Simulation summary

isolated neutral As–I atom pair, collision: head-on, energy: CM frame, electronic state: lowest found by scalar-relativistic Hartree-Fock (remark: not checked against measurements) → r$_{min}$ at 1 eV 2.088 angstrom, r$_{min}$ at 3 eV 1.963 angstrom, r$_{min}$ at 10 eV 1.747 angstrom, r$_{min}$ at 30 eV 1.493 angstrom, r$_{min}$ at 100 eV 1.181 angstrom, r$_{min}$ at 300 eV 0.918 angstrom
clean TiN(100), reaction [C4H9S]* + HfCl4 → Cl* + [C4H9S]HfCl3 at a full inhibitor layer of butanethiol (bound by BuSH → C4H9S* + ½ H2; 5.6 per nm²), less one molecule per cell,, 10 Pa gas pressure, 1.78 nm² cell by transition-state theory on r2SCAN+rVV10 (remark: not checked against measurements; from a constrained structure, not a true saddle; in the adsorbed product the ligand only bridges to the surface; other bonds change too; the constraint may raise the top; the products lie above the transition state; the reference layer relaxed to a lower form; with estimated vibrations) → log10 of the back-reaction rate constant in s⁻¹ at 250 °C 8.2
amorphous InGaZnO$_{4}$, O atom (bonded to 3 Ga and 1 Zn; 3.23 Å from the defect) at interstitial H (charge -1; as a hydroxyl; nearest metals Ga at 2.5 Å, Zn at 2.7 Å, In at 3.0 Å, In at 3.2 Å and Zn at 3.6 Å) by LAK on r2SCAN geometries (remark: such values missed their lab check; a learned potential made the glass; metals trap two of the electrons, and in HSE06 such forms are almost never as stable as charge +1; includes a lasting rearrangement of the glass) → C_Q(¹⁷O) 2.21 MHz
WCl$_{3}$* on W(110) by detailed balance with unit sticking on r2SCAN+rVV10//rev-vdW-DF2 (remark: the same calculation in rev-vdW-DF2 missed its lab check on binding energies; some starts fell apart, so it may be short-lived) → log10 k$_{des}$(200 °C) in s⁻¹ -42.5, log10 k$_{des}$(300 °C) in s⁻¹ -31.9, log10 k$_{des}$(400 °C) in s⁻¹ -24.5
a shorted capacitor of wurtzite ZnO (0001) between O-ended RuO2(101) electrodes, 8 cation planes thick, rutile RuO2 strained to fit the film, abrupt single-domain model by LDA on r2SCAN+rVV10 geometries (remark: the same calculation in HSE06 missed its lab check; carriers spilled into the film in r2SCAN+rVV10, so barriers and fields reflect a pinned band edge, not the interface) → n-type SBH (polarization away from the interface) 0.51 eV, electron barrier height for polarization directed toward the interface -0.57 eV, p-type SBH (polarization away from the interface) 0.25 eV, hole barrier Φ$_{h}$ at the interface with positive bound polarization charge 1.34 eV
gaseous La(NH2)3, name: triamidolanthanum by binary-encounter-Bethe (BEB) theory on Hartree-Fock orbitals with an ωB97M-V threshold (remark: not checked against measurements; Hartree-Fock's electronic state may differ from DFT's) → total electron ionization cross section at 10 eV 0.392 Å², total electron ionization cross section at 12 eV 1.32 Å², total electron ionization cross section at 15 eV 3.10 Å², total electron ionization cross section at 20 eV 5.98 Å², total electron ionization cross section at 30 eV 9.70 Å², total electron ionization cross section at 50 eV 13.0 Å²
amorphous In2O3, In atom (bonded to 5 O; to 6 O without the defect; 2.74 Å from the defect) at interstitial H (charge -1; as a hydroxyl; nearest metals In at 2.6 Å, In at 2.7 Å, In at 2.7 Å, In at 3.2 Å and In at 3.2 Å) by r²SCAN (remark: not checked against measurements; a learned potential made the glass; it may ionize in a larger cell; metals trap two of the electrons, and in HSE06 such forms are almost never as stable as charge +1; includes a lasting rearrangement of the glass; without the cell's charged background, about 0.2 eV higher per unit of positive charge; with the core hole its sign may differ) → initial-state In 1s core-level binding energy shift relative to the In average in the defect-free film 0.58 eV, In 1s binding energy shift without final-state effects, relative to the same atom in the absence of the defect 0.49 eV
the reaction Mo(C6H6)* → Mo* + C6H6* on Mo(110) by rev-vdW-DF2 (remark: this method missed its lab check) → forward activation barrier from the adsorbed reactant 0.38 eV
ring-C6 adsorbed on Ir(111), ring-C6: a ring of bare carbon atoms by RPBE//rev-vdW-DF2 (remark: the same calculation in rev-vdW-DF2 missed its lab check) → ΔE$_{form}$ (ref. CH$_{4}$(g) and H$_{2}$(g)) 12.14 eV
clean Cu(111), O atom (bonded to H and C) of intact adsorbed ethylene glycol, adsorbed at an areal density of 1.14/nm² by r2SCAN ΔSCF on r2SCAN+rVV10 geometries → E$_{B}$(O 1s) (E$_{F}$ = 0, calibrated to one experimental line) 532.55 eV
the gas-phase dissociative electron attachment e⁻ + AlCl(NHMe) → Al(NHMe) + Cl⁻ by CCSD(T)//ωB97X-D3(BJ) (remark: not checked against measurements) → thermochemical threshold E$_{th}$(0 K) -0.22 eV
gas-phase reaction e + TiH$_{3}$(SH) → TiH$_{2}$(SH)⁺ + H + 2e with rearrangement of the fragment ion by B2GP-PLYP-D3(BJ)//ωB97X-D3(BJ) (remark: not checked against measurements) → thermochemical threshold E$_{th}$(0 K) 9.40 eV
non-crystalline In–Ga–Zn oxide with [In]:[Ga]:[Zn] = 5:1:6, In atom (bonded to 4 O; 3.42 Å from the defect) at interstitial H (charge -1; as H on metal; nearest metals Zn at 1.9 Å, In at 2.0 Å, In at 2.2 Å, Zn at 3.2 Å and Ga at 3.3 Å) by r²SCAN (remark: such values missed their lab check, which had only other elements; a learned potential made the glass; usually not the lowest form at this charge) → quadrupole coupling constant C_Q of ¹¹⁵In 150 MHz, EFG asymmetry parameter η 0.81
gas-phase protolysis Pt(CH3)2(cod) + HCOOH → Pt(HCOO)(CH3)(cod) + CH4, cod: 1,5-cyclooctadiene by transition-state theory with Eckart tunneling on ωB97M-V//ωB97X-D3(BJ) (remark: this method missed its lab check on rates) → decadic logarithm of the fraction of reactive collisions in the infinite-pressure limit at 100 °C -15.8, decadic logarithm of the fraction of reactive collisions in the infinite-pressure limit at 200 °C -13.7, decadic logarithm of the fraction of reactive collisions in the infinite-pressure limit at 300 °C -12.3, decadic logarithm of the fraction of reactive collisions in the infinite-pressure limit at 400 °C -11.3
an isolated pair of neutral Si and Ni atoms, lowest electronic state found, relative to the separate atoms by scalar-relativistic LDA (remark: not checked against measurements) → interatomic potential at 0.2 Å 7469.4 eV, interatomic potential at 0.25 Å 4734.0 eV, interatomic potential at 0.3 Å 3086.5 eV, interatomic potential at 0.35 Å 2088.2 eV, interatomic potential at 0.4 Å 1453.7 eV, interatomic potential at 0.45 Å 1039.0 eV
isolated neutral Ca–Pd atom pair, lowest-lying state found, measured from the free-atom dissociation limit by scalar-relativistic CCSD(T) (remark: not checked against measurements) → interatomic potential at 0.7 Å 539.2 eV, interatomic potential at 0.8 Å 312.2 eV, interatomic potential at 0.9 Å 186.9 eV, interatomic potential at 1 Å 115.5 eV, interatomic potential at 1.1 Å 72.69 eV, interatomic potential at 1.2 Å 45.75 eV